DFT results

Y2Zn3Ge in Pmm2; r²SCAN; states at the Fermi level per eV per atom of its element (Y 4d) 1.05; states at the Fermi level per eV per atom of its element (Zn 3d) 0.014; states at the Fermi level per eV per atom of its element (Ge 4s) 0.009; states at the Fermi level per eV per atom of its element (Ge 4p) 0.12
Sc5Ag3 in P6_3/mcm; r²SCAN; states at the Fermi level per eV per atom of its element (Sc 3d) 1.56; states at the Fermi level per eV per atom of its element (Ag 4d) 0.057
YMg2Rh3 in P-3m1; r²SCAN; states at the Fermi level per eV per atom of its element (Y 4d) 0.29; states at the Fermi level per eV per atom of its element (Rh 4d) 0.58
SmScGe in I4/mmm; r²SCAN; states at the Fermi level per eV per atom of its element (Sm 5d) 0.46; states at the Fermi level per eV per atom of its element (Sc 3d) 0.82; states at the Fermi level per eV per atom of its element (Ge 4s) 0.005; states at the Fermi level per eV per atom of its element (Ge 4p) 0.11
Mg14CuSn in P-6m2; r²SCAN; states at the Fermi level per eV per atom of its element (Cu 3d) 0.068; states at the Fermi level per eV per atom of its element (Sn 5s) 0.050; states at the Fermi level per eV per atom of its element (Sn 5p) 0.52
Y6InGa2 in Immm; r²SCAN; states at the Fermi level per eV per atom of its element (Y 4d) 0.61; states at the Fermi level per eV per atom of its element (In 5s) 0.012; states at the Fermi level per eV per atom of its element (In 5p) 0.093; states at the Fermi level per eV per atom of its element (Ga 4s) 0.009; states at the Fermi level per eV per atom of its element (Ga 4p) 0.18
Ca2AlSn in P21/m; r²SCAN; states at the Fermi level per eV per atom of its element (Ca 3d) 0.32; states at the Fermi level per eV per atom of its element (Al 3p) 0.57; states at the Fermi level per eV per atom of its element (Sn 5s) 0.006; states at the Fermi level per eV per atom of its element (Sn 5p) 0.26
HfZr6Nb in Amm2; r²SCAN; states at the Fermi level per eV per atom of its element (Hf 5d) 0.73; states at the Fermi level per eV per atom of its element (Zr 4d) 0.71; states at the Fermi level per eV per atom of its element (Nb 4d) 0.94
Mg4Pd2Sn3 in C2/m; r²SCAN; states at the Fermi level per eV per atom of its element (Pd 4d) 0.19; states at the Fermi level per eV per atom of its element (Sn 5s) 0.10; states at the Fermi level per eV per atom of its element (Sn 5p) 0.47
Ca3Ag2Au4 in C2/m; r²SCAN; states at the Fermi level per eV per atom of its element (Ca 3d) 0.27; states at the Fermi level per eV per atom of its element (Ag 4d) 0.028; states at the Fermi level per eV per atom of its element (Au 5d) 0.042
MnPd5S in P4/mmm; r²SCAN; states at the Fermi level per eV per atom of its element (Mn 3d) 0.080; states at the Fermi level per eV per atom of its element (Pd 4d) 0.33; states at the Fermi level per eV per atom of its element (S 3p) 0.54
NaLiAg2Cl6 in C2/c; r2SCAN+rVV10; states at the Fermi level per eV per atom of its element (Ag 4d) 0.22; states at the Fermi level per eV per atom of its element (Cl 3p) 0.15
Sc2ZrPt2 in P4/mbm; r²SCAN; states at the Fermi level per eV per atom of its element (Sc 3d) 0.88; states at the Fermi level per eV per atom of its element (Zr 4d) 1.46; states at the Fermi level per eV per atom of its element (Pt 5d) 0.18
RuIrGa2 in P4/mmm; r²SCAN; states at the Fermi level per eV per atom of its element (Ru 4d) 0.72; states at the Fermi level per eV per atom of its element (Ir 5d) 0.25; states at the Fermi level per eV per atom of its element (Ga 4s) 0.035; states at the Fermi level per eV per atom of its element (Ga 4p) 0.095
BaCa2Ge4 in Immm; r²SCAN; states at the Fermi level per eV per atom of its element (Ba 5d) 0.26; states at the Fermi level per eV per atom of its element (Ca 3d) 0.34; states at the Fermi level per eV per atom of its element (Ge 4s) 0.054; states at the Fermi level per eV per atom of its element (Ge 4p) 0.34
Nb4Sn2CN in P-3m1; r²SCAN; states at the Fermi level per eV per atom of its element (Nb 4d) 0.64; states at the Fermi level per eV per atom of its element (Sn 5s) 0.034; states at the Fermi level per eV per atom of its element (Sn 5p) 0.20; states at the Fermi level per eV per atom of its element (C 2p) 0.079; states at the Fermi level per eV per atom of its element (N 2p) 0.14
Cr3Ni7 in C2/m; r²SCAN; states at the Fermi level per eV per atom of its element (Cr 3d) 0.98; states at the Fermi level per eV per atom of its element (Ni 3d) 1.10
Sr2Cr3As2O2 in I4/mmm; r²SCAN; states at the Fermi level per eV per atom of its element (Sr 4d) 0.072; states at the Fermi level per eV per atom of its element (Cr 3d) 0.72; states at the Fermi level per eV per atom of its element (As 4s) 0.026; states at the Fermi level per eV per atom of its element (As 4p) 0.38; states at the Fermi level per eV per atom of its element (O 2p) 0.023
Sc2Pt2Zn3 in C2/m; r²SCAN; states at the Fermi level per eV per atom of its element (Sc 3d) 0.80; states at the Fermi level per eV per atom of its element (Pt 5d) 0.13; states at the Fermi level per eV per atom of its element (Zn 3d) 0.011
WNi8Ir2 in P-1; r²SCAN; states at the Fermi level per eV per atom of its element (W 5d) 0.55; states at the Fermi level per eV per atom of its element (Ni 3d) 0.85; states at the Fermi level per eV per atom of its element (Ir 5d) 1.23
Zr2V4Ge3C3 in C2/c; r²SCAN; states at the Fermi level per eV per atom of its element (Zr 4d) 0.53; states at the Fermi level per eV per atom of its element (V 3d) 1.27; states at the Fermi level per eV per atom of its element (Ge 4s) 0.028; states at the Fermi level per eV per atom of its element (Ge 4p) 0.21; states at the Fermi level per eV per atom of its element (C 2p) 0.073
ordered Hf0.5Zr0.5Fe5 in Pmmm; r²SCAN; states at the Fermi level per eV per atom of its element (Hf 5d) 0.41; states at the Fermi level per eV per atom of its element (Zr 4d) 0.46; states at the Fermi level per eV per atom of its element (Fe 3d) 0.37
La3Mg5 in Im-3m; r²SCAN; states at the Fermi level per eV per atom of its element (La 5d) 1.48; states at the Fermi level per eV per atom of its element (La 4f) 0.16
ThIr in Cmcm; r²SCAN; states at the Fermi level per eV per atom of its element (Th 6d) 0.59; states at the Fermi level per eV per atom of its element (Th 5f) 0.16; states at the Fermi level per eV per atom of its element (Ir 5d) 0.17
NiIr3Ga4 in I4/mmm; r²SCAN; states at the Fermi level per eV per atom of its element (Ni 3d) 0.52; states at the Fermi level per eV per atom of its element (Ir 5d) 0.28; states at the Fermi level per eV per atom of its element (Ga 4s) 0.024; states at the Fermi level per eV per atom of its element (Ga 4p) 0.14
Ni2PdAl2 in P4/mbm; r²SCAN; states at the Fermi level per eV per atom of its element (Ni 3d) 0.43; states at the Fermi level per eV per atom of its element (Pd 4d) 0.22; states at the Fermi level per eV per atom of its element (Al 3p) 0.31
Ca3Bi2Sb in P6_3/mcm; r2SCAN+rVV10; states at the Fermi level per eV per atom of its element (Ca 3d) 0.13; states at the Fermi level per eV per atom of its element (Bi 6s) 0.019; states at the Fermi level per eV per atom of its element (Bi 6p) 0.43; states at the Fermi level per eV per atom of its element (Sb 5s) 0.011; states at the Fermi level per eV per atom of its element (Sb 5p) 0.26
CaLaMg in P4/nmm; r²SCAN; states at the Fermi level per eV per atom of its element (Ca 3d) 0.61; states at the Fermi level per eV per atom of its element (La 5d) 1.05; states at the Fermi level per eV per atom of its element (La 4f) 0.12
TaVMoFe in F-43m; r²SCAN; states at the Fermi level per eV per atom of its element (Ta 5d) 0.42; states at the Fermi level per eV per atom of its element (V 3d) 0.61; states at the Fermi level per eV per atom of its element (Mo 4d) 0.33; states at the Fermi level per eV per atom of its element (Fe 3d) 0.60
Sr2CoFeO6 in I4/mmm; r2SCAN+U; states at the Fermi level per eV per atom of its element (Sr 4d) 0.003; states at the Fermi level per eV per atom of its element (Co 3d) 0.095; states at the Fermi level per eV per atom of its element (Fe 3d) 0.10; states at the Fermi level per eV per atom of its element (O 2p) 0.15
CaYMgAg in P4mm; r²SCAN; states at the Fermi level per eV per atom of its element (Ca 3d) 0.62; states at the Fermi level per eV per atom of its element (Y 4d) 0.94; states at the Fermi level per eV per atom of its element (Ag 4d) 0.039
AgAuTe2 in P4/mmm; r²SCAN; states at the Fermi level per eV per atom of its element (Ag 4d) 0.16; states at the Fermi level per eV per atom of its element (Au 5d) 0.17; states at the Fermi level per eV per atom of its element (Te 5s) 0.014; states at the Fermi level per eV per atom of its element (Te 5p) 0.71